Computed values

Q: What does r2SCAN give for InGaAl4As6 (C222) (-1.2% biaxial strain in the (001) plane)?
A: The lattice constant a is 5.681 Å, the lattice constant b is 16.98 Å, the lattice constant c is 5.816 Å, the density is 4.391 g/cm³, the mean distance to the nearest neighbour is 2.462 Å and the shortest distance from In to its first shell of neighbours is 2.599 Å.

Q: What does PBEsol give for GaAl2PAs2 (P3m1) (at 3 GPa)?
A: The lattice constant a is 3.913 Å, the lattice constant c is 9.591 Å, the density is 3.976 g/cm³, the mean distance to the nearest neighbour is 2.379 Å, the shortest distance from P to its first shell of neighbours is 2.336 Å and the longest distance from P to its first shell of neighbours is 2.372 Å.